Simulation summary

formula; symmetry; method; result
B2 Nb2 W1; No. 127; r2SCAN meta-GGA; "states at the Fermi level per eV per atom of its element (Nb 4d) 0.29; states at the Fermi level per eV per atom of its element (W 5d) 0.45; states at the Fermi level per eV per atom of its element (B 2p) 0.078"
Ba6Pt3Sb; P21/m; r2SCAN meta-GGA; "states at the Fermi level per eV per atom of its element (Ba 5d) 0.52; states at the Fermi level per eV per atom of its element (Pt 5d) 0.045; states at the Fermi level per eV per atom of its element (Sb 5s) 0.025; states at the Fermi level per eV per atom of its element (Sb 5p) 0.19"
La4 Te5 Y1; No. 139; r2SCAN+rVV10; "states at the Fermi level per eV per atom of its element (La 5d) 0.94; states at the Fermi level per eV per atom of its element (La 4f) 0.22; states at the Fermi level per eV per atom of its element (Y 4d) 0.94; states at the Fermi level per eV per atom of its element (Te 5s) 0.006; states at the Fermi level per eV per atom of its element (Te 5p) 0.072"
Pd1 Pt2 Sr4; No. 8; r2SCAN meta-GGA; "states at the Fermi level per eV per atom of its element (Sr 4d) 0.36; states at the Fermi level per eV per atom of its element (Pd 4d) 0.063; states at the Fermi level per eV per atom of its element (Pt 5d) 0.10"
Al2 Ga1 Rh1; No. 63; r2SCAN meta-GGA; "states at the Fermi level per eV per atom of its element (Rh 4d) 0.33; states at the Fermi level per eV per atom of its element (Ga 4s) 0.10; states at the Fermi level per eV per atom of its element (Ga 4p) 0.15; states at the Fermi level per eV per atom of its element (Al 3p) 0.20"
Al1 Ca2 O1 Sc1; No. 123; r2SCAN meta-GGA; "states at the Fermi level per eV per atom of its element (Ca 3d) 0.19; states at the Fermi level per eV per atom of its element (Sc 3d) 0.47; states at the Fermi level per eV per atom of its element (Al 3p) 0.22; states at the Fermi level per eV per atom of its element (O 2p) 0.002"
Co1 Ni1 Sb1; No. 129; r2SCAN meta-GGA; "states at the Fermi level per eV per atom of its element (Ni 3d) 1.18; states at the Fermi level per eV per atom of its element (Co 3d) 1.11; states at the Fermi level per eV per atom of its element (Sb 5s) 0.039; states at the Fermi level per eV per atom of its element (Sb 5p) 0.51"
Al1 Mo1 Si1; No. 43; r2SCAN meta-GGA; "states at the Fermi level per eV per atom of its element (Mo 4d) 1.30; states at the Fermi level per eV per atom of its element (Al 3p) 0.12; states at the Fermi level per eV per atom of its element (Si 3p) 0.099"
Bi1 In4 Te2; No. 12; r2SCAN+rVV10; "states at the Fermi level per eV per atom of its element (In 5s) 0.15; states at the Fermi level per eV per atom of its element (In 5p) 0.19; states at the Fermi level per eV per atom of its element (Bi 6s) 0.027; states at the Fermi level per eV per atom of its element (Bi 6p) 0.39; states at the Fermi level per eV per atom of its element (Te 5s) 0.035; states at the Fermi level per eV per atom of its element (Te 5p) 0.19"
Co1 Er2 Ge2; No. 12; r2SCAN meta-GGA; "states at the Fermi level per eV per atom of its element (Er 5d) 0.46; states at the Fermi level per eV per atom of its element (Co 3d) 0.95; states at the Fermi level per eV per atom of its element (Ge 4s) 0.014; states at the Fermi level per eV per atom of its element (Ge 4p) 0.22"
Co2 Hf6 N1; No. 14; r2SCAN meta-GGA; "states at the Fermi level per eV per atom of its element (Hf 5d) 0.76; states at the Fermi level per eV per atom of its element (Co 3d) 0.66; states at the Fermi level per eV per atom of its element (N 2p) 0.061"
V6FeSn; Pm-3; r2SCAN meta-GGA; "states at the Fermi level per eV per atom of its element (V 3d) 1.02; states at the Fermi level per eV per atom of its element (Fe 3d) 0.50; states at the Fermi level per eV per atom of its element (Sn 5s) 0.026; states at the Fermi level per eV per atom of its element (Sn 5p) 0.13"